{"compound": "BiHRb", "space_group": "P-1, triclinic", "method": "PBEsol", "volume [Å³ per atom]": 31.8}